Calculated properties

rhombohedral Al7P2As5 (R3m), +0.5% biaxial strain in the (0001) plane
functional: GGA-PBE
remark: doubtful
electron effective mass: 0.33 m_e

rhombohedral Y2SrTiO6 (R32)
functional: PBEsol+U
electron effective mass: 0.94 m_e

paraelectric lithium niobate (R-3c)
functional: GGA-PBE
remark: doubtful
electron effective mass: 0.59 m_e

PbCdBr4, ultrathin sheet
functional: GLLB-SC
electron effective mass: 0.63 m_e

trigonal Sr3SiSe (P3m1)
functional: r²SCAN
electron effective mass: 0.45 m_e

chalcopyrite ZnSiAs2 (I-42d)
functional: mBJ
remark: doubtful
electron effective mass: 0.34 m_e

monoclinic SnGeC2 (Cm), +1% biaxial strain in the (001) plane, other dimensions held
functional: optB88-vdW
electron effective mass: 0.18 m_e

spinel zirconium(IV) nitride
functional: GGA-PBE
electron effective mass: 0.26 m_e